Q: What does r²SCAN give for ZrTa$_{3}$Co$_{2}$ (Fmm2, No. 42)?
A: The average Zr Bader charge is 1.24 e, the average Ta Bader charge is 0.48 e and the average Co Bader charge is -1.34 e.

Task: estimate the r²SCAN result for Gd2MoO6 (I41/acd).
Answer: average Gd Bader charge 2.19 e, average Mo Bader charge 2.77 e and average O Bader charge -1.19 e

Task: estimate the r²SCAN result for La$_{2}$Pd$_{4}$AuSi$_{3}$ (P$\bar{4}$m2, No. 115).
Answer: average La Bader charge 1.66 e, average Pd Bader charge -0.82 e, average Au Bader charge -0.59 e and average Si Bader charge 0.19 e

Q: What does r²SCAN give for Y$_{5}$Rh$_{2}$In$_{4}$ (Pbam, No. 55)?
A: The average Y Bader charge is 1.53 e, the average Rh Bader charge is -1.74 e and the average In Bader charge is -1.04 e.

Q: What does r²SCAN give for CaAgGe (Pnma, No. 62)?
A: The average Ca Bader charge is 1.39 e, the average Ag Bader charge is -0.59 e and the average Ge Bader charge is -0.80 e.

Q: What does r²SCAN give for HfGa (Pbcm, No. 57)?
A: The average Hf Bader charge is 1.23 e and the average Ga Bader charge is -1.23 e.

Task: estimate the r²SCAN result for SrCa3Au (P21/m).
Answer: average Sr Bader charge 0.95 e, average Ca Bader charge 0.70 e and average Au Bader charge -3.06 e

Q: What does r²SCAN give for ScPd$_{2}$Cu (Fm$\bar{3}$m, No. 225)?
A: The average Sc Bader charge is 1.65 e, the average Pd Bader charge is -0.81 e and the average Cu Bader charge is -0.03 e.

Q: What does r²SCAN give for AcAsO$_{4}$ (P2$_{1}$/c, No. 14)?
A: The average Ac Bader charge is 2.42 e, the average As Bader charge is 2.81 e and the average O Bader charge is -1.31 e.

Q: What does r²SCAN+rVV10 give for C$_{4}$H$_{4}$CoN$_{2}$O$_{6}$V$_{2}$ (C2/c, No. 15)?
A: The average Co Bader charge is 1.51 e, the average V Bader charge is 2.26 e, the average C Bader charge is 0.57 e, the average O Bader charge is -1.03 e, the average N Bader charge is -1.31 e and the average H Bader charge is 0.12 e.

Q: What does r²SCAN give for Rh$_{3}$PtIn$_{4}$ (I4/mmm, No. 139)?
A: The average Rh Bader charge is -0.66 e, the average Pt Bader charge is -1.00 e and the average In Bader charge is 0.75 e.

Task: estimate the r²SCAN result for NiPt3Ge (Pnma).
Answer: average Ni Bader charge 0.42 e, average Pt Bader charge -0.41 e and average Ge Bader charge 0.82 e

Task: estimate the r²SCAN result for HfZr$_{3}$Al$_{8}$ (R3m, No. 160).
Answer: average Hf Bader charge 0.83 e, average Zr Bader charge 0.94 e and average Al Bader charge -0.46 e

Task: estimate the r²SCAN result for SrTeO$_{3}$ (C2, No. 5).
Answer: average Sr Bader charge 1.67 e, average Te Bader charge 2.24 e and average O Bader charge -1.30 e

Q: What does r²SCAN+U give for CaLa$_{3}$Fe$_{4}$O$_{12}$ (Pm, No. 6)?
A: The average Ca Bader charge is 1.62 e, the average La Bader charge is 2.16 e, the average Fe Bader charge is 1.91 e and the average O Bader charge is -1.31 e.

Q: What does r²SCAN give for Tl$_{2}$YbP$_{4}$O$_{12}$ (I$\bar{4}$, No. 82)?
A: The average Tl Bader charge is 0.81 e, the average Yb Bader charge is 1.80 e, the average P Bader charge is 3.85 e and the average O Bader charge is -1.57 e.

Q: What does r²SCAN+rVV10 give for Y$_{6}$InTe$_{5}$ (C2/m, No. 12)?
A: The average Y Bader charge is 1.65 e, the average In Bader charge is -2.16 e and the average Te Bader charge is -1.54 e.

Task: estimate the r²SCAN result for La$_{3}$Ir$_{4}$Ga$_{2}$ (C2/m, No. 12).
Answer: average La Bader charge 1.48 e, average Ir Bader charge -1.25 e and average Ga Bader charge 0.28 e

Q: What does r²SCAN give for CaPd$_{7}$ (Fm$\bar{3}$m, No. 225)?
A: The average Ca Bader charge is 1.31 e and the average Pd Bader charge is -0.19 e.

Task: estimate the r²SCAN+U+rVV10 result for V(C4O4)(OH)·3H2O (P-1).
Answer: average V Bader charge 2.03 e, average H Bader charge 0.65 e, average C Bader charge 0.88 e and average O Bader charge -1.27 e

Q: What does r²SCAN give for La23Mg4Ni7 (P63mc)?
A: The average La Bader charge is 0.61 e, the average Mg Bader charge is -0.62 e and the average Ni Bader charge is -1.66 e.

Q: What does r²SCAN give for Y$_{2}$PdGa$_{12}$ (P4/nbm, No. 125)?
A: The average Y Bader charge is 1.64 e, the average Pd Bader charge is -0.97 e and the average Ga Bader charge is -0.19 e.

Task: estimate the r²SCAN+rVV10 result for C12H10Cl2HgN2O4 (P-1).
Answer: average N Bader charge -1.30 e, average H Bader charge 0.23 e, average Hg Bader charge 0.98 e, average C Bader charge 0.46 e, average O Bader charge -1.24 e and average Cl Bader charge -0.59 e

Q: What does r²SCAN+U give for Ba4LaTi5O15 (C2/m)?
A: The average Ba Bader charge is 1.56 e, the average La Bader charge is 2.18 e, the average Ti Bader charge is 2.31 e and the average O Bader charge is -1.33 e.

Q: What does r²SCAN+U give for Zn$_{3}$MnO$_{4}$ (Pmn2$_{1}$, No. 31)?
A: The average Zn Bader charge is 1.28 e, the average Mn Bader charge is 1.46 e and the average O Bader charge is -1.32 e.

Q: What does r²SCAN give for Ba$_{6}$Mg$_{5}$Zn (Cmmm, No. 65)?
A: The average Ba Bader charge is 0.92 e, the average Mg Bader charge is -0.86 e and the average Zn Bader charge is -1.21 e.

Q: What does r²SCAN give for RbAgYF$_{5}$ (C2/c, No. 15)?
A: The average Rb Bader charge is 0.91 e, the average Ag Bader charge is 0.76 e, the average Y Bader charge is 2.38 e and the average F Bader charge is -0.81 e.

Task: estimate the r²SCAN result for V4Zn2CN (P-3m1).
Answer: average V Bader charge 1.17 e, average Zn Bader charge -0.56 e, average C Bader charge -1.82 e and average N Bader charge -1.76 e

Task: estimate the r²SCAN result for Gd$_{2}$Pd$_{2}$Pb (P4/mbm, No. 127).
Answer: average Gd Bader charge 1.54 e, average Pd Bader charge -1.20 e and average Pb Bader charge -0.67 e

Task: estimate the r²SCAN result for Y3Ag3TiS8 (R-3m).
Answer: average Ag Bader charge 0.53 e, average Y Bader charge 2.02 e, average Ti Bader charge 1.93 e and average S Bader charge -1.20 e

Q: What does r²SCAN give for MgHfIn (P6$_{3}$/mmc, No. 194)?
A: The average Mg Bader charge is 1.51 e, the average Hf Bader charge is 0.53 e and the average In Bader charge is -2.04 e.

Task: estimate the r²SCAN+U result for Tl$_{3}$Cu$_{2}$CrF$_{9}$ (C2/m, No. 12).
Answer: average Tl Bader charge 0.89 e, average Cu Bader charge 1.14 e, average Cr Bader charge 2.04 e and average F Bader charge -0.78 e